1. Cu6Al5 [C2/c], +2% biaxial strain in the (001) plane: DFT (PBEsol) V/N 14.4 A^3/atom
2. AgCl, two-dimensional crystal: DFT (PBEsol) E_f -0.35 eV per atom
3. Al2CuCo [P4/mmm, tetragonal]: PET-OMat-S (machine-learned potential) elastic stiffness constant C44 111.3 GPa, Poisson's ratio from the Hill-averaged bulk and shear moduli 0.296, v_L (polycrystal) 6.230 km s⁻¹, polycrystalline shear wave velocity 3.356 km s⁻¹, Debye temperature Θ_D from the average sound velocity 481.3 K
4. ScTeCl, two-dimensional crystal: r2SCAN meta-GGA (remark: without LO-TO splitting) maximum zone-center phonon frequency (no LO-TO splitting) 300 cm⁻¹
5. ordered Ge0.25Sn0.5Si0.25O2 [C2/m, monoclinic]: DFT (PBE) E_f -1.79 eV per atom
6. CdCa3O4 [Cmmm, orthorhombic]: PBE+D3(BJ) calculated band gap 2.74 eV
7. AlLu4LiSe8 [F-43m, cubic], biaxial ε_∥ = +2.4%, (110) plane: DFT (PBEsol) mass density 6.259 g cm⁻³, mean nearest-neighbour distance 2.567 Å, smallest first-neighbour distance of lutetium 2.710 Å, longest center-to-vertex distance in the Lu coordination polyhedron 2.904 Å, relative change in the (110) interplanar spacing -1.990 %
8. AlGaInSb3 [Imm2, orthorhombic]: DFT (PBEsol) calculated band gap 0.18 eV
9. NaSbO2 [P4mm], +2% biaxial strain in the (110) plane: DFT-LDA relative permittivity ε_r (electronic contribution, averaged over directions) 6.580, n_∞ (orientational average) 2.565
10. TiGeO4 [Pmn21, orthorhombic]: DFT (PBEsol) direction-averaged hole mass m_h (harmonic mean) 1.661 mₑ
11. GaInNiLa [Cmmm, orthorhombic]: rSCAN (remark: doubtful: it includes the strain energy of another functional's geometry) E_f -0.58 eV per atom
12. Sn4PtTe10 [P-3m1], at 2 GPa: r2SCAN meta-GGA N(E) within ~0.4 eV of E_F 0.464 states/eV per atom
13. Fe11CrY [Imm2, orthorhombic]: DFT (PBE) E_f -0.02 eV per atom
14. ScZnInO4 [R3m]: MACE-MPA-0 (machine-learned potential) incompressibility 135 GPa
15. Ti2CaPbO6 [P4/mmm, tetragonal]: r2SCAN meta-GGA V/N 11.9 A^3/atom
16. 1T-HfSe2: rev-vdW-DF2 elastic stiffness constant C33 38.79 GPa, elastic stiffness constant C44 11.27 GPa
17. CuAgIrPt [P3m1, trigonal]: DFT (PBE) (remark: doubtful) Drude plasma frequency for light polarized along c 4.357 eV
18. HfFeCrGe2 [Pbcm, orthorhombic]: DFT (PBE) E_f -0.32 eV per atom
19. InFe4Ti2As [R-3m, rhombohedral]: DFT (PBE) lattice constant a 4.185 Å, unit-cell parameter c 20.47 Å, mass density 8.162 g cm⁻³, mean nearest-neighbour distance 2.458 Å
20. ZnSiN2 [R3m, rhombohedral]: DFT (PBEsol) (remark: without LO-TO splitting) maximum zone-center phonon frequency (no LO-TO splitting) 1000 cm⁻¹
21. ordered In0.25Al0.75N [Cm, monoclinic]: HSE03 calculated band gap 3.28 eV
22. VSi2 [I4/mmm, tetragonal]: DFT (PBEsol) mass density 4.735 g cm⁻³, mean nearest-neighbour distance 2.543 Å, lattice constant a 3.113 Å, unit-cell parameter c 7.752 Å, average V-site bond length (10 nearest neighbors) 2.555 Å; vs measured: VSi2 (hexagonal, P6222): density 4.7 g/cm³
23. Al4AgNi2Ru [P4/mmm, tetragonal]: PW91 N(E) within ~0.2 eV of E_F 0.466 states/eV per atom
24. ordered SrHf0.5Ti0.5O3 [Amm2, orthorhombic], -2.4% uniaxial strain parallel to [100]: r2SCAN meta-GGA longest center-to-vertex distance in the Sr coordination polyhedron 3.136 Å, avg. transverse strain ε_T 0.746 %